First-principles data

normal Al–O bond near the interface of SiO2 with the polar faces of Al0.25Ga0.75N, 0.1 Å into the amorphous SiO2 from interface 1, the metal face, (0001), of Al0.25Ga0.75N against SiO2, total charge 0, reaction: Al-O + H2O → Al-OH + H-O; r²SCAN (remark: one path at one site in one model; may include a change elsewhere in the stack; not checked against measurements); Ea (forward): 2.39 eV; barrier height for the reverse reaction: 0.15 eV; energy of reaction (final minus initial state): 2.23 eV
gaseous BMe2Cl, name: chlorodimethylborane; binary-encounter-Bethe (BEB) theory on G0W0 levels//ωB97X-D3(BJ) (remark: not checked against measurements); total electron ionization cross section at 100 eV: 11.2 Å²; total electron ionization cross section at 200 eV: 8.70 Å²; total electron ionization cross section at 500 eV: 5.01 Å²; total electron ionization cross section at 1000 eV: 3.01 Å²
SiO2/4H-SiC structure with polar interfaces, O atom (bonded to 3 Si at 1.82 to 1.90 Å; 2.6 Å from the defect's centre; 0.4 Å into the 4H-SiC from the interface at the C face (000-1) of 4H-SiC) at a Si vacancy (charge +2; 1.4 Å into the 4H-SiC from the interface at the C face (000-1) of 4H-SiC) in a stack; HSE06 ΔSCF (remark: atoms' shifts narrowly missed their lab check; one small model of the interface; atoms move off their sites); O 1s chemical shift relative to the same atom in the absence of the defect: 2.44 eV
polar orthorhombic Hf0.75Zr0.25O2 (space group 29) with cation-site Ca at 6.25% and compensating O vacancies on 3.12% of the O sublattice, relaxed lattice parameters and positions (zero stress), one Hf23Zr7Ca2O62 SQS, no configurational averaging; r²SCAN (remark: not checked against measurements); ε∞ (mean): 4.65
In substituting for one Al atom in the outermost atomic layer of Al-terminated NiAl(100); rev-vdW-DF2 (remark: this method missed its lab check on pure metals; run without spin, though it may be magnetic); segregation energy relative to the equivalent site 5.7 Å below the surface (negative if this site is favored): -1.52 eV
regular Si-O bond near the interface of monoclinic HfO2(001) on amorphous SiO2, 0.6 Å into the amorphous SiO2 from interface 1, total charge 0, reaction: Si-O + HF → Si-F + H-O; RPBE (remark: one path at one site in one model; the bonds that change differ from those named; an end point may not be fully relaxed; the path dips below its end; not checked against measurements); FS energy referenced to the separated reactants, neutral site and gas-phase HF: 0.66 eV
GaN(0001) with 75% of the surface Ga atoms terminated by NH2 and 25% by NH3, after replacement of 5.7 NH2/nm² with Br, reaction NH2(surface) + 1/2 Br2(g) → Br(surface) + 1/2 N2(g) + H2(g), cell area 1.05 nm²; RPBE//r2SCAN+rVV10 (remark: not checked against measurements; a rebuilt layer, which a real surface needn't reach; the polar slab has an unscreened field); ΔEr averaged over coverage from 0 to this value: -0.58 eV
non-crystalline In–Ga–Zn oxide with [In]:[Ga]:[Zn] = 2:3:1, O atom (bonded to 2 In and 1 Ga; 2.96 Å from the defect) at an O vacancy with one H 2.5 Å away (charge -1; as H on metal; the missing O was bonded to 2 In, 1 Ga and 1 Zn; the metals nearest to the vacant site are In at 1.6 Å, Ga at 1.7 Å, Zn at 2.3 Å, In at 2.6 Å and In at 3.5 Å); HSE06 on r2SCAN geometries (remark: such values missed their lab check; a learned potential made the glass; metals trap two of the electrons, and in HSE06 such forms are almost never as stable as charge +1); ¹⁷O C_Q: 5.20 MHz
α-cristobalite SiO2(101) with 4.9 single silanols per nm², C atom (in C2H6OSSb; bonded to 3 H and C) of the adsorbed product of the step O-Sb(OEt)2* + H2S → O-Sb(OEt)(SH)* + EtOH (earlier: Sb(OEt)3 binds at O-H and loses OEt as EtOH), coverage 0.61 per nm²; r2SCAN on r2SCAN+rVV10 geometries (remark: the product may have lower forms; less sure, as electrons probably drifted into a level that the hole pulls down); Bader charge of C with the core hole (hole charge included): -1.08 e; ΔN_Bader of the adsorbate (core-hole state minus ground state, overestimates charge transfer): 0.06
ferroelectric orthorhombic HfO2, native O interstitial paired with Ti at the Hf position, charge +1, spin 1/2, about C1 symmetry, nucleus: O with 1 O at 1.31 Å, 1 Ti at 2.16 Å and 1 Hf at 2.22 Å, part of the defect and with the most spin; HSE06 (remark: this charge is never the stable one; the electron may be partly the host's own); isotropic ¹⁷O HFCC: -44.4 MHz; ¹⁷O dipolar hyperfine coupling T (A∥ = a_iso + 2T): -90.0 MHz; Voronoi spin population of the atom: 0.500 electrons; l = 0 projected spin population in the atom's PAW sphere: 0.008 electrons; atomic p spin population ρp (PAW sphere): 0.430 electrons
O interstitial near the Al2O3/4H-SiC(0001) interface, 0.4 Å into the amorphous Al2O3 from interface 2, the C face, (000-1), of 4H-SiC against Al2O3, bonded to 1 C + 2 Si at charge +2, bonded to 1 Al + 1 C at charge -2, Fermi level at the VBM of 4H-SiC, against O2 molecules; HISS (remark: one site in one model; includes a wider rearrangement of the stack; involves a charge that breaks a bond of the interface's own; not converged with the cell's size; not checked against measurements); formation energy (q = -1): -0.13 eV; formation energy (q = -2): 0.39 eV
OH-terminated amorphous Ta2O5 (4.7 OH nm⁻²), C atom (bonded to 2 H, C and S) of intact adsorbed EtSH, adsorbed at an areal density of 0.79/nm²; HSE06 ΔSCF on r2SCAN+rVV10 geometries (remark: not checked against measurements; one small patch, and a learned potential made the glass; the surface is metastable, as it has a lower form); C 1s BE shift from C bonded to 2 H, C and S in gaseous EtSH: -1.02 eV
β-Si3N4(0001) with 6.0 NH2 and 6.0 NH per nm², reaction N-H* + N-Zr(NMe2)3* → (N)2Zr(NMe2)2* + HNMe2 (later ligand exchange; following N-H* + Zr(NMe2)4 → N-Zr(NMe2)3* + HNMe2; the grafted Zr is bonded to one NH and one NH2 of the surface), 1.50 nm² cell; HSE06-D3(BJ)//r2SCAN+rVV10; calculated E_LUMO − E_HOMO of the thin slab before the step (surface states counted): 3.81 eV; top of the slab's occupied states referenced to vacuum before the step: -4.88 eV; E_LUMO of the slab vs. vacuum (before the step): -1.06 eV; calculated thin-slab Eg at the TS including surface states: 4.03 eV
Sc,W-codoped polar orthorhombic Hf0.5Zr0.5O2 (Pca2₁) with 6.25% Sc and 3.12% W on the cation sites, cell relaxed to zero stress, single Zr15Hf14Sc2WO64 SQS, lowest-energy polarization inversion path found with no imposed uniformity, 32 f.u.; r²SCAN (remark: not checked against measurements); activation barrier for ferroelectric switching: 41.6 meV per formula unit
W replacing In near the interface of an amorphous HfO2 layer on amorphous In3GaZn2O8, 6-coordinated site (all O) in amorphous In3GaZn2O8, 0.7 Å away from interface 2; HSE06 (remark: one site in one model); net spin magnetic moment in charge state +2: 1 Bohr magnetons; shortest bond distance from the W atom, to a neighbouring O, charge state +2: 1.757 angstrom; atomic charge of W in the intrinsic atomic orbital basis, charge state +2: 1.82 e; largest atomic Hirshfeld spin population, on W, charge state +2: 0.78 Bohr magnetons
product complex for the gas-phase protonolysis reaction RhF6 + HCOOH → Rh(HCOO)F5 + HF, 2S + 1 = 4; ωB97X-D3(BJ); hydrogen–fluorine distance for the bond that the reaction forms: 0.95 angstrom; MBO(H–F) for the bond formed during the reaction: 0.88
adsorbate-free Mo (110) facet, C atom (bonded to O and 2 C, and to Mo of the surface; C-O 1.42 Å, C-C 1.47 to 1.51 Å, C-surface Mo 2.36 Å; one of 2 alike) of intact adsorbed Ru(acac)3, adsorbed at an areal density of 0.65/nm²; RPBE ΔSCF on r2SCAN+rVV10 geometries (remark: not checked against measurements; partly dissociated, with a bond stretched by over 18%; at best metastable, as a reacted form is lower); C 1s BE shift from C with 4 bonded H neighbors in CH4 vapor (WF of the adsorbate-free surface added): -0.95 eV
P21/c-phase Hf0.5Zr0.5O2 with 6.25% of the cation sites taken by Sc and 3.12% of the anion sites taken by Cl, relaxed lattice parameters and positions (zero stress), one Hf15Zr15Sc2O62Cl2 SQS, no configurational averaging; PBEsol (remark: not checked against measurements); shortest pseudocubic lattice parameter: 5.123 angstrom; pseudocubic lattice parameter bpc, with apc ≤ bpc ≤ cpc: 5.238 angstrom; longest pseudocubic lattice parameter: 5.251 angstrom
decomposition of adsorbed CH3NH2 to adsorbed CH3 and adsorbed NH2 on Si/Ti-terminated Ti5Si3(0001); harmonic transition-state theory on rev-vdW-DF2 (remark: this method missed its lab check on barriers; the program warned about an electronic state); log₁₀ of the forward rate constant kf (s⁻¹) at 200 °C: 1.4; log₁₀ of the forward rate constant kf (s⁻¹) at 300 °C: 3.3; log₁₀ of the forward rate constant kf (s⁻¹) at 400 °C: 4.7; log₁₀(k_−1/s⁻¹), reverse step, per site with θ = 1 for each reacting adsorbate, T = 300 °C: -14.5; log10 of the reaction probability per incident gas molecule at 300 °C: -1.4
beta-Ga2O3, Sn at the Ga position paired with Be at the Ga position, lowest-energy configuration for each charge state; DD-r2SCAN (remark: the supercell may bias an open shell's anisotropy; not checked against measurements); dE_f/dε_∥ ((001) biaxial strain, tension positive, charge state +1, EF = E_VBM): 46 meV/%; dE^f/dε under [100] uniaxial tension, charge state +1, EF = EV: 17 meV/%
alpha-SnO (space group P4/nmm), Au on Sn's site; DD-RSH-CAM (remark: an unsure finite-size correction; spin-orbit coupling matters here, and is left out; less sure for a partly filled d or f shell; a charge may not be stable; the host's gap may be too wide; a less sure level; this method missed its lab check); (2-/-) CTL above the VBM: 0.55 eV
Ir(111) surface, no adsorbates or surface termination groups, reaction RuO4 → RuO3* + O* (dissociative adsorption), surface supercell of 1.02 nm²; r2SCAN+rVV10; net Bader charge of the reacting Ru atom at the saddle point: 1.89 e; net Bader charge of the reacting O atom at the saddle point: -0.84 e
reaction Co(acac)3* → Co(CH3C(O)CHC(CH2)O)(acac)2* + H* on Co/Si-terminated CoSi(100) precovered with 10.2 H per nm², 1.56 nm² cell, acac: acetylacetonate; optB88-vdW//rev-vdW-DF2 (remark: the same calculation in rev-vdW-DF2 missed its lab check on clean surfaces' barriers); forward activation barrier from the adsorbed reactant: 1.31 eV; ETS relative to the gas-phase reactant: 0.38 eV
V_O defect in the interface region of HfSiO4 on Si(001), 2.9 Å into the amorphous HfSiO4 from interface 2, the lower (001) face of Si against HfSiO4, at a site bonded to 3 Hf, Fermi level at the VBM of Si, against O2 molecules; r²SCAN (remark: one site in one model; includes a wider rearrangement of the stack; not converged with the cell's size; a lower structure may be missing; not checked against measurements); formation energy (q = +2): 4.62 eV